Simulation summary

1. the (31-44) twin boundary in hcp Ti: RPBE (remark: not checked against measurements; may depend on the cell's size) separation energy 2.98 J m-2
2. N on O's site near the interface of amorphous Al2O3 on amorphous InGaZn4O7, 0.0 Å into the amorphous Al2O3 from interface 1, at a site bonded to 2 Al + 2 Zn: HSE06 (remark: one site in one model; the glass itself may hold the carrier; a lower electronic state wasn't relaxed; includes a wider rearrangement of the stack; this method missed its lab check) +3/+2 CTL referenced to the VBM of amorphous InGaZn4O7 0.66 eV, thermodynamic transition level (+3/+2), energy below the conduction band minimum of amorphous InGaZn4O7 1.82 eV, +3/+2 CTL referenced to the VBM of amorphous Al2O3 0.51 eV, thermodynamic transition level (+3/+2), energy below the conduction band minimum of amorphous Al2O3 4.93 eV
3. HCOOH adsorbed on Ru(0001) precovered with 1.3 (Cp) per nm², 1.59 nm² cell: RPBE//rev-vdW-DF2 (remark: the same calculation in rev-vdW-DF2 missed its lab check on clean surfaces; the clean surface's cell may differ in width) adsorption energy penalty vs. the clean surface (positive = weaker binding) 0.11 eV
4. amorphous oxide with a metal composition of In:Ga:Zn = 2:1:2, O atom (bonded to 2 In, 1 Ga and 1 Zn; 3.19 Å from the defect) at an O vacancy holding one H (charge +1; as H on metal; the missing O was bonded to 1 In, 1 Ga and 1 Zn; nearest metals Ga at 1.9 Å, Zn at 2.2 Å, Zn at 2.7 Å, In at 3.0 Å and Ga at 3.7 Å): LAK on r²SCAN geometries (remark: such values missed their lab check; a learned potential made the glass) ¹⁷O NMR quadrupolar coupling parameter C_Q -2.30 MHz
5. Ge(100)-(2×1), with one OH and one H on each dimer, and every OH on the same side of the row, Cl atom (bonded to Ge of the surface) of reacted BCl3 (split into BCl2HO (with OH from the slab, with no bond to the surface) and Cl (on Ge)), coverage 0.78 per nm²: PBEsol ΔSCF on r²SCAN+rVV10 geometries (remark: not checked against measurements; other products may be lower) Cl 2p3/2 core-electron binding energy shift (ΔCEBE) relative to Cl bound to B in an isolated BCl3 molecule -3.62 eV
6. manganese interstitial in amorphous InGaZnO4, for q = +4, averaged over cells with only the lowest-energy site of each counted: r2SCAN (remark: a learned potential made the glass) q_Bader(Mn) 1.99 e, net magnetic moment (spin) 3 Bohr magnetons
7. tantalum disilicide (P6_222), freestanding (0001) thin film (t = 0.87 nm), decomposed using atomic-sphere projections, conduction along [11-20] at 300 K, film of 4 atomic planes: r2SCAN layer-resolved ballistic conductance fraction (layer 1 from the top, mixed Ta–Si plane) 35.1 %, layer-resolved ballistic conductance fraction (layer 2 from the top, mixed Ta–Si plane) 16.3 %, layer-resolved ballistic conductance fraction (layer 3 from the top, mixed Ta–Si plane) 14.5 %, layer-resolved ballistic conductance fraction (layer 4 from the top, mixed Ta–Si plane) 34.1 %
8. amorphous In-Zn-O with In:Zn = 5:1, O atom (bonded to 4 In; 3.99 Å from the defect) at interstitial H (charge -1; as H on metal; nearest metals In at 1.9 Å, In at 2.0 Å, In at 2.8 Å, Zn at 3.0 Å and In at 3.2 Å): LAK on r²SCAN geometries (remark: such values missed their lab check; a learned potential made the glass; usually not the lowest form at this charge; includes a lasting rearrangement of the glass; the sign means little, as η is near 1) ¹⁷O NMR quadrupolar coupling parameter C_Q 2.27 MHz
9. beta-gallium(III) oxide (C2/m), Sn dopant on a Ga site complexed with a vacant Ga site, charge -1, spin 1/2, on the Ga site with 4 O at a mean 1.84 Å and the Ga site with 4 O at a mean 1.84 Å, about Cs symmetry, nucleus: O with 3 Ga at 1.86 to 2.04 Å, 2.73 Å from the atom with the most spin, mean of 2 alike: r²SCAN on HSE06 geometries (remark: this charge is never the stable one) ¹⁷O NQCC -2.35 MHz, N↑ − N↓ in the atom's Voronoi cell 0.035 electrons
10. tungsten mononitride (Pm-3m), Na dopant on a W site, chemical potentials bounded by the elemental phases or spontaneous vacancy formation, competing compounds not considered: r2SCAN (remark: not checked against measurements) solution energy of Na under W-rich conditions, relative to bulk Na 3.48 eV, solution energy of Na under N-rich conditions, relative to bulk Na 2.52 eV
11. reaction Ti(C6H6)2* → Ti(cyclo[CCHCHCHCHCH])(C6H6)* + H* on Si-terminated C54-TiSi2(111) precovered with 7.7 CH3 per nm², 1.82 nm² surface supercell: harmonic transition-state theory on optB88-vdW//rev-vdW-DF2 (remark: the same calculation in rev-vdW-DF2 missed its lab check on clean surfaces' barriers; the surface itself rearranges; the layer rearranges into a higher form than its reference, and a lower one may exist; the barrier may be too low, as DFT didn't follow the whole path; may be too fast, as any rise to the separated fragments isn't counted) log10(k1/s⁻¹), forward step, T = 200 °C -13.3, log10(k1/s⁻¹), forward step, T = 300 °C -9.0, log10(k1/s⁻¹), forward step, T = 400 °C -6.0, decadic logarithm of the reactive sticking coefficient at 300 °C in the absence of blocking by the layer -19.6
12. the reaction Al(CH3)2Cl* → Al(CH3)Cl* + CH3* on Al-terminated γ-TiAl(110) precovered with 8.8 CH3 per nm², 1.37 nm² cell: rev-vdW-DF2 (remark: the layer has a lower arrangement that the search missed; the barrier may be too high, as the path starts above the reactants' lowest state; the saddle has no imaginary mode on a rigid slab; the surface itself rearranges; counts from the reactant's rearranged layer; the top may be too high, as its layer is in a higher form than the reactant's; the search may have missed a lower arrangement of the layer; may include a further rebuilding of the surface; the layer is metastable; DFT didn't follow the whole path) r(Al···C) of the scissile bond in the transition structure 2.61 Å, transition-state net Bader charge of the adsorbate -1.25 e, change in forward activation energy on including zero-point energy 0.00 eV